Crystal & Symmetry & System & Functional & Result \\
\hline
ordered Hg$_{0.75}$Zn$_{0.25}$Te & Amm2, orthorhombic & - & Stillinger-Weber (force field) & wavenumber of the lowest-lying optical phonon at the Brillouin zone centre (negative if imaginary) 39.62 cm⁻¹ \\
SnPt$_{2}$Mg$_{4}$Ge & P-6m2, hexagonal & - & PET-MAD-S 1.6 (machine-learned potential) & wavenumber of the lowest-lying optical phonon at the Brillouin zone centre (negative if imaginary) 59.72 cm⁻¹ \\
L21 SnPd$_{2}$Hf & - & - & PET-OMat-S (machine-learned potential) & wavenumber of the lowest-lying optical phonon at the Brillouin zone centre (negative if imaginary) 80.10 cm⁻¹ \\
AgRuMo$_{5}$Ti & Pmm2, orthorhombic & - & PET-MAD-S 1.6 (machine-learned potential) & wavenumber of the lowest-lying optical phonon at the Brillouin zone centre (negative if imaginary) 94.64 cm⁻¹ \\
zinc molybdenum oxide & P2/c, monoclinic & uniaxially strained by +3% along [001], zero transverse strain & MACE-MPA-0 (machine-learned potential) & wavenumber of the lowest-lying optical phonon at the Brillouin zone centre (negative if imaginary) 53.30 cm⁻¹ \\
LaLiSTe & P3m1, trigonal & - & WC & wavenumber of the lowest-lying optical phonon at the Brillouin zone centre (negative if imaginary) 88.88 cm⁻¹ \\
InGa3PSb3 & Amm2 & - & r2SCAN & wavenumber of the lowest-lying optical phonon at the Brillouin zone centre (negative if imaginary) 31.18 cm⁻¹; directionally averaged lattice thermal conductivity κ$_{L}$ at room temperature 8.771 W/m-K; average κ$_{L}$ at room temperature (isotopically pure) 8.863 W/m-K \\
CoPdO$_{2}$ delafossite & - & biaxial ε$_{∥}$ = -1.2%, (0001) plane & r2SCAN & wavenumber of the lowest-lying optical phonon at the Brillouin zone centre (negative if imaginary) 161.8 cm⁻¹ \\